First-principles data

[r²SCAN] Li2CaO2 in Pnma: E_form = -2.36 eV atom⁻¹
[r2SCAN+rVV10] niobium molybdenum technetium sulfide (NbMoTcS6) in P63/m, (0001)-oriented surface: γ_surf = 0.18 J/m²
[HSE] thallium zirconium sulfide (Tl4ZrS4) in P-421c, carriers: holes: smallest principal hole effective mass (HSE06) = 1.79 mₑ, largest principal hole effective mass (HSE06) = 2.35 mₑ, assured HSE06 hole DOS effective mass = 2.69 mₑ, valence-band N_v*K* at the HSE06 level = 1.6, assured N_v*K* for holes (HSE06) = 1.6, smallest HSE06 direct gap between the top two valence bands near the band edge = 0.00 eV
[r²SCAN] Ru3Rh intermetallic in R-3m, (0001)-oriented surface: work function φ = 5.04 eV
[r2SCAN0] TaZr3Ca23RbO32 in Amm2: calculated energy gap = 6.41 eV
[r²SCAN] tungsten silicide (WSi2) in C2/c: E_form = -0.26 eV atom⁻¹; vs experimental value: WSi2 (I4/mmm): formation enthalpy -93.5 kJ/mol (298 K)
[r²SCAN] WP in I41md, (103) surface: γ_surf = 1.83 J/m²
[r2SCAN, for its lowest face] Na2TiTaAl4 in P4/mmm: specific surface energy = 0.46 J/m², WF = 2.14 eV
[r²SCAN] platinum boride (Pt4B) in P4/nmm: theoretical density = 18.87 g/cm^3, energy relative to competing phases = 61 meV atom⁻¹, cohesive energy = 5.91 eV atom⁻¹, electronic density of states at the Fermi level N(E_F) = 0.54 per eV per atom
[HSEsol] Ag6Re2O8TeSe in P21: calculated energy gap = 1.95 eV
[r²SCAN] Sc3O4 in Cmcm: shear modulus = 103 GPa, tensile modulus = 262 GPa
[r²SCAN] Be2B5C5 in P21/m, rich: C: E_surf for the lowest-energy termination of the most easily formed face in the C-rich limit = 0.56 J/m², C-rich-limit work function ϕ of the energetically favoured termination of the easiest-to-form face = 3.52 eV